Calculated properties

With r²SCAN, we obtain for Na₂Mn₂C₁₂O₁₂·2H₂O (space group P2₁/c) a Wulff shape elongation of 1.45, a flatness of the Wulff polyhedron of 1.337, a surface area fraction of the dominant form on the equilibrium crystal shape of 37 %, a ⟨γ⟩_Wulff of 0.37 J/m², an energy of formation of a 5 nm nanocrystal of -1.051 eV atom⁻¹ and a sphericity of the Wulff shape of 0.87.
With r2SCAN+U, we obtain for Fe₇ScP₈O₃₂ (space group P1) a ρ_calc of 2.56 g/cm3 and an E_compound − E_competing phases of 47 meV per atom.
With r²SCAN, we obtain for AgGeSiP₃ (space group Cc) an average volume per atom of 20 Å³/atom.
Calculations on Cd₃HgO₄ (space group Pm-3m) with r²SCAN yield an elastic shear modulus of 40 GPa and a Young's modulus E of 109 GPa.
Calculations on a missing barium atom (v_Ba) in Ba₂AsS₃I (space group Pnma) with the study of a defect (r2SCAN+rVV10, against HSE06's band edges, with one trapped carrier's self-interaction removed) yield a formation energy of the defect with the Fermi level at mid-gap, under growth conditions that favour it of 0.77 eV.
Calculations on GaHf₃₆Si₁₇C₁₈ (space group P-6m2) (non-spin-polarized) with r²SCAN yield a heat of formation of -0.8 eV atom⁻¹.
With GGA-PBEsol, we obtain for Ta4Ni3 (space group P6/mmm) a net spin moment of 0.0 Bohr magnetons per atom.
Calculations on cubic Na₃SbSe₄ with HSE yield a calculated smallest direct gap of 1.92 eV and a bandgap calculated with spin–orbit coupling (SOC) of 1.87 eV.
In the lab, ThK2F6 (P-62m) shows a density of 4910 kg/m³ (hexagonal). With r2SCAN+rVV10, we obtain for β1-ThK₂F₆ a ρ_calc of 5.06 g/cm3, an E_compound − E_competing phases of -34 meV per atom and an atomization energy per atom of 5.43 eV atom⁻¹.
With r2SCAN+rVV10, we obtain for a Ti₄SiC₂(131) slab (space group Cmcm) a surface energy of 2.5 J/m².
Calculations on Ca₈Mg₈As₇O₃₂PF₈ (space group C2) with r2SCANh yield a net spin moment of 0.0 Bohr magnetons per atom.
Calculations on an AlZnHf(100) slab (space group Imma) with r²SCAN yield a work function φ of 4.3 eV.